First-principles data

Within HSE06, InAlPSb [#25] (in the unit cell of InAlAsSb) is found to have a mean distance to the nearest neighbour of 2.614 Å and a mean distance from the P site to its 4 nearest neighbours of 2.532 Å.
ZrNi6Al [P4/mmm] (+3% biaxial strain in the (110) plane, other dimensions held) was studied in r2SCAN, where its mean distance to the nearest neighbour equals 2.541 Å, its shortest distance from Ni to its first shell of neighbours equals 2.524 Å and its longest distance from Ni to its first shell of neighbours equals 2.684 Å.
Ga2Al3P4As [Imm2] (+2.4% biaxial strain in the (010) plane, other dimensions held) was studied in r2SCAN, where its mean distance to the nearest neighbour equals 2.410 Å, its shortest distance from As to its first shell of neighbours equals 2.461 Å and its longest distance from As to its first shell of neighbours equals 2.478 Å.
Mg2RuCd [#44] (in the unit cell of Mg2RuIn) was studied in r2SCAN, where its mean distance to the nearest neighbour equals 2.775 Å and its mean distance from the Cd site to its 14 nearest neighbours equals 3.031 Å.
Within r2SCAN+rVV10, WZr3Se4Te4 [#156] (in the unit cell of WMo3Se4Te4) is found to have a mean distance to the nearest neighbour of 2.737 Å and a mean distance from the Zr site to its 6 nearest neighbours of 2.802 Å.
Within r2SCAN, SrAg2P4 [#139] (in the unit cell of SrPd2P4) is found to have a mean distance to the nearest neighbour of 2.373 Å and a mean distance from the Ag site to its 4 nearest neighbours of 2.405 Å.
LaCo2Ga2B [#123] (applied [100]–[001] shear of +3.38%) was studied in r2SCAN, where its mean distance to the nearest neighbour equals 2.279 Å, its shortest distance from Co to its first shell of neighbours equals 2.004 Å and its longest distance from Co to its first shell of neighbours equals 2.004 Å.
Within r2SCAN, hcp hafnium [#194] ((10-10)-plane biaxial strain: +1%, cell clamped out of plane) is found to have a mean distance to the nearest neighbour of 3.149 Å, a shortest distance from Hf to its first shell of neighbours of 3.149 Å and a longest distance from Hf to its first shell of neighbours of 3.231 Å.
Within r2SCAN, Zr6PdSb [#200] (in the unit cell of Ti6PdSb) is found to have a mean distance to the nearest neighbour of 2.569 Å and a mean distance from the Zr site to its 14 nearest neighbours of 2.976 Å.
LuRhH6 [R-3m] (on the lattice of LaRhH6) was studied in PBEsol, where its mean distance to the nearest neighbour equals 1.758 Å and its mean distance from the Lu site to its 12 nearest neighbours equals 2.510 Å.
Within r2SCAN, Si7C [P-4m2] (+1% biaxial strain in the (001) plane, other dimensions held) is found to have a mean distance to the nearest neighbour of 2.233 Å, a shortest distance from Si to its first shell of neighbours of 2.094 Å and a longest distance from Si to its first shell of neighbours of 2.320 Å.
Zn5S2Se3 [Imm2] (+2.4% uniaxial strain along [010], other dimensions held) was studied in r2SCAN, where its mean distance to the nearest neighbour equals 2.390 Å, its shortest distance from S to its first shell of neighbours equals 2.359 Å and its longest distance from S to its first shell of neighbours equals 2.374 Å.
Within PBEsol, Y4Al2O [#139] (in the unit cell of Y4In2O) is found to have a mean distance to the nearest neighbour of 2.668 Å and a mean distance from the Al site to its 9 nearest neighbours of 3.222 Å.
Within r2SCAN, SrBaBr2 [#166] (in the unit cell of SrCaBr2) is found to have a mean distance to the nearest neighbour of 3.072 Å and a mean distance from the Ba site to its 2 nearest neighbours of 3.231 Å.
Ag2NaInI4 [#10] (in the unit cell of K2NaInI4) was studied in r2SCAN, where its mean distance to the nearest neighbour equals 3.292 Å and its mean distance from the Ag site to its 6 nearest neighbours equals 3.317 Å.
Within r2SCAN, Cu2CdPbS2Se2 [C2] (+1.2% shear strain between [010] and [100]) is found to have a mean distance to the nearest neighbour of 2.396 Å, a shortest distance from Se to its first shell of neighbours of 2.442 Å and a longest distance from Se to its first shell of neighbours of 2.705 Å.
Within r2SCAN, CdHgS2 [#31] (in the unit cell of CdHgSe2) is found to have a mean distance to the nearest neighbour of 2.659 Å and a mean distance from the S site to its 4 nearest neighbours of 2.667 Å.
HgN6 [#5] (in the unit cell of ZnN6) was studied in HSE06, where its mean distance to the nearest neighbour equals 1.301 Å and its mean distance from the Hg site to its 4 nearest neighbours equals 2.218 Å.
Y2S3 (yttrium sulfide) [#148] (in the unit cell of Sc2S3) was studied in r2SCAN, where its mean distance to the nearest neighbour equals 2.564 Å and its mean distance from the Y site to its 6 nearest neighbours equals 2.627 Å.
TiVS4 [#10] (in the unit cell of HfVS4) was studied in rVV10, where its mean distance to the nearest neighbour equals 2.439 Å and its mean distance from the Ti site to its 6 nearest neighbours equals 2.466 Å.
VPdGeSi [#31] (in the unit cell of HfPdGeSi) was studied in r2SCAN, where its mean distance to the nearest neighbour equals 2.603 Å and its mean distance from the V site to its 10 nearest neighbours equals 2.823 Å.
Within r2SCAN, Mn2CoAl [#216] ((110)-plane biaxial strain: +3%, cell clamped out of plane) (remark: doubtful: the run may have ended in a false, metastable or unconverged electronic or spin state) is found to have a mean distance to the nearest neighbour of 2.576 Å, a shortest distance from Mn to its first shell of neighbours of 2.569 Å and a longest distance from Mn to its first shell of neighbours of 2.649 Å.
Within r2SCAN, Rb5AuI4 [I4/mmm] (+1.5% biaxial strain in the (001) plane, other dimensions held) is found to have a mean distance to the nearest neighbour of 3.630 Å, a shortest distance from I to its first shell of neighbours of 3.626 Å and a longest distance from I to its first shell of neighbours of 3.730 Å.
TiW [#227] (in the unit cell of VW) was studied in r2SCAN, where its mean distance to the nearest neighbour equals 2.665 Å and its mean distance from the Ti site to its 8 nearest neighbours equals 2.665 Å.